| Crystal | Symmetry | Method | Remark | Formation energy [eV/atom] |
|---|---|---|---|---|
| AlZnSn | P63mc | HSE06 | doubtful: it includes the strain energy of another functional's geometry | 0.21 |
| MgPb2S2Se | Immm | AM05 | - | -0.72 |
| Cd6SSe4Te | P3m1 | r²SCAN+rVV10 | - | -0.69 |
| ordered Mg0.25Zn0.75O | P-4m2 | r2SCAN | - | -1.93 |
| Al2B3N4P | Imm2 | HSE06 | doubtful: it includes the strain energy of another functional's geometry | -0.81 |
| MoIr | Amm2 | LAK | doubtful: it includes the strain energy of another functional's geometry | -0.20 |
| Lu2Co2Al | Immm | HSE06 | - | -0.18 |
| Ti3Ir2NiInAl2 | Amm2 | SevenNet-l3i5 (machine-learned potential) | - | -0.72 |
| In7P5As2 | R3m | r²SCAN+SOC | doubtful: it includes the strain energy of another functional's geometry | -0.38 |
| MoNi3Al2 | P4/mmm | r2SCAN | - | -0.42 |
| LaSc2NSe2 | P-3m1 | PBEsol | - | -1.72 |
| TiIr5P | P4/mmm | vdW-DF-C09 | - | -0.55 |
| Ti2WC2Si | P63mc | PBEsol | - | -0.69 |
| CdGeTeO6 | P312 | AM05 | doubtful: it includes the strain energy of another functional's geometry | -1.21 |
| Ni2AuSn | I4/mmm | HSE06 | doubtful: it includes the strain energy of another functional's geometry | -0.11 |
| Mn3FeAl4 | P4/mmm | PBEsol | - | -0.26 |
| In2Hf2O7 | C2/m | TM | doubtful: it includes the strain energy of another functional's geometry | -2.57 |
| NaKZnS2 | P3m1 | RPA@r²SCAN | - | -0.89 |
| MgGa2Se4 | P-42m | TM | - | -0.77 |
| Sr2AuNi2 | Immm | r2SCAN | - | -0.22 |
| CuGaGe | F-43m | r2SCAN | - | 0.03 |
| ScAgTe2 | P-421m | PBEsol | - | -0.78 |
| LiCo2Si | Fm-3m | HSE06 | - | -0.20 |
| Cs2K3NaH4F2 | C2 | LDA | - | -1.04 |
| ScZrNi4Ga2 | P-6m2 | r²SCAN+rVV10 | - | -0.60 |
| AuInSn | Ima2 | vdW-DF-C09 | - | -0.13 |
| CaMnRhP2 | I-4m2 | r2SCAN | - | -0.90 |
| Nb2Mo3 | C2/m | HSE06 | - | -0.10 |
| Mn3WB8 | Fmmm | MACE-MPA-0 (machine-learned potential) | - | -0.27 |
| Ge2C3 | I-4m2 | revTPSS | doubtful: it includes the strain energy of another functional's geometry | 0.65 |
| ordered Zr0.5Ti0.5ZnSi2 | P4mm | PBEsol | - | -0.48 |
| SnHgSe2 | Pmmn | LDA | doubtful: it includes the strain energy of another functional's geometry | -0.19 |